Simulation summary

Q: What does r2SCAN on HSE06 geometries give for La on Zr's site next to W on Hf's site in HfZrO4 (Pc) (polar orthorhombic phase, Hf and Zr in alternate (001) planes, charge -2, spin 3/2, about C1 symmetry, nucleus: Zr with 7 O at 2.05 to 2.22 Å, 3.48 Å from the atom with the most spin) (remark: hardly checked against measurements for such a metal; the isotropic part is numerically unsure by about 3 MHz; the isotropic part lacks core polarization; in a test radical the isotropic part was over 25% off the all-electron value)?
A: The ⁹¹Zr isotropic hyperfine coupling constant is -4.42 MHz.

Task: estimate the HSE06 hybrid DFT result for a complex of nitrogen incorporated on the oxygen sublattice and fluorine incorporated on the oxygen sublattice (N_{O}–F_{O}) in baddeleyite (zirconium oxide) (charge -1, spin 1/2, on the O site with 4 Zr at a mean 2.21 Å and the O site with 3 Zr at a mean 2.09 Å, about C1 symmetry, nucleus: Zr with 7 O at 2.06 to 2.30 Å, 5.7 Å from the atom with the most spin) (remark: hardly checked against measurements for such a metal; much of the isotropic part may be the PAW potential's error; the isotropic part is numerically unsure by about 3 MHz; the orbital term is left out, and may be large; the isotropic part lacks core polarization).
Answer: ⁹¹Zr isotropic hyperfine coupling constant -7.37 MHz

Task: estimate the HSE06 hybrid DFT result for a complex of zirconium incorporated on the yttrium sublattice and fluorine incorporated on the oxygen sublattice (Zr_{Y}–F_{O}) in bixbyite yttrium(III) oxide (charge +1, spin 1/2, on the Y site with 6 O at a mean 2.28 Å, about C1 symmetry, nucleus: Zr with 5 O at 2.06 to 2.25 Å, part of the defect and with the most spin) (remark: hardly checked against measurements for such a metal; much of the isotropic part may be the PAW potential's error; the isotropic part is numerically unsure by about 3 MHz; the orbital term is left out, and may be large; the isotropic part lacks core polarization).
Answer: ⁹¹Zr isotropic hyperfine coupling constant -199 MHz

Task: estimate the r2SCAN on HSE06 geometries result for a complex of zirconium incorporated on the aluminum sublattice and boron incorporated on the aluminum sublattice (Zr_{Al}–B_{Al}) in AlN (aluminium nitride) (charge 0, spin 1/2, about C1 symmetry, nucleus: Zr with 5 N at 2.08 to 2.77 Å, part of the defect and with the most spin) (remark: hardly checked against measurements for such a metal; much of the isotropic part may be the PAW potential's error; the isotropic part is numerically unsure by about 3 MHz; the orbital term is left out, and may be large; the isotropic part lacks core polarization; in a test radical the isotropic part was over 25% off the all-electron value).
Answer: ⁹¹Zr isotropic hyperfine coupling constant 25.4 MHz

Q: What does HSE06 hybrid DFT give for Zr on Si's site next to Zr on Si's site in alpha-quartz SiO2 (P3221) (charge -1, spin 1/2, about C1 symmetry, nucleus: Zr with 4 O at 1.97 to 1.99 Å, part of the defect and with the most spin) (remark: hardly checked against measurements for such a metal; a lower, rearranged state exists; much of the isotropic part may be the PAW potential's error; the isotropic part is numerically unsure by about 3 MHz; the orbital term is left out, and may be large; the isotropic part lacks core polarization)?
A: The ⁹¹Zr isotropic hyperfine coupling constant is -184 MHz.

Q: What does DD-PBE0 on HSE06 geometries give for zirconium incorporated on the hafnium sublattice (Zr_{Hf}) in orthorhombic HfO2 (hafnium dioxide) (Pca21) (charge -1, spin 1/2, about C1 symmetry, nucleus: Zr with 7 O at 2.10 to 2.29 Å, part of the defect and with the most spin) (remark: hardly checked against measurements for such a metal; much of the isotropic part may be the PAW potential's error; the isotropic part is numerically unsure by about 3 MHz; the electron may be partly the host's own; the orbital term is left out, and may be large; the isotropic part lacks core polarization)?
A: The ⁹¹Zr isotropic hyperfine coupling constant is 84.4 MHz.

Task: estimate the HSE06 hybrid DFT result for a complex of the oxygen vacancy and aluminum incorporated on the silicon sublattice (V_{O}–Al_{Si}) in tetragonal ZrSiO4 (zirconium orthosilicate) (I41/amd) (charge +2, spin 1/2, about C1 symmetry, nucleus: Zr with 8 O at 2.13 to 2.32 Å, 4.73 Å from the atom with the most spin) (remark: the isotropic part is numerically unsure by about 3 MHz; the isotropic part lacks core polarization).
Answer: ⁹¹Zr isotropic hyperfine coupling constant -0.55 MHz